Rh5Ta4Mg [P4/mmm] by HSE => calculated band-gap energy 0.00 eV
ZnInLaTeSe2 [Pm] by AM05 => electron effective mass m* 0.29 m_0
Nb6CN2, (10-10) surface slab, about 9 Å thick (on the ordered crystal's own axes), with W for the outermost Nb by r²SCAN => work function 4.40 eV
Cd4Zn2Se5Te [P3m1], neutral Zn-on-Cd antisite (site 3 of 4), 36-atom cell, from the pure elements by GGA-PBEsol => ΔEf -0.27 eV
Ni2TiSc [P4/mmm] by PBEsol+DMFT => highest long-lived on-site d-electron moment in the paramagnetic (PM) phase 0.137 μB, largest instantaneous d-shell magnetic moment 1.629 μB
Sc4Y5Mg (110) [P4/mmm], 7.3 Å film by HISS => calculated band-gap energy 0.00 eV
Rh8Cu [I4/mmm], (110) surface, 5.6 Å film by HSE => calculated band-gap energy 0.00 eV
Nb2C [P-3m1], Ag(Nb) center, 1 in 18 by r²SCAN+SOC => ΔE_sub 3.08 eV
WMo2O6 [P42/mnm] by TASK => electronic DOS in a window of about ±0.4 eV centered on the Fermi energy 0.335 states/eV per atom
InPd4Ca2Sb3 [P-4m2], neutral In(Pd) center (site 3 of 3), 30-atom cell, from the pure elements by GGA-PBEsol => ΔEf 1.44 eV
NbMoSe4 [Pmma] by HSE06+D3(BJ) => electronic DOS in a window of about ±0.4 eV centered on the Fermi energy 0.356 states/eV per atom
LiVSe2 [R3m], (11-20) surface, 16.8 Å film by HSE => calculated lowest direct band-gap energy E_dir 0.887 eV
Rh3Ir (111) [Pm-3m], 4.4 Å film by HSE => calculated band-gap energy 0.00 eV
Ba3Mg2As4 [C2/m], (010) surface, 4.5 Å film by HSE => conduction band minimum below the vacuum level 1.88 eV
Mn3Ge2 [R-3m] by PET-OMat-S (machine-learned potential) => cell volume per atom 13.8 Å³/atom
L12 Co3Ta [Pm-3m], Al(Ta) center, 1 in 8 by r²SCAN => electronic DOS in a window of about ±0.4 eV centered on the Fermi energy 0.896 states/eV per atom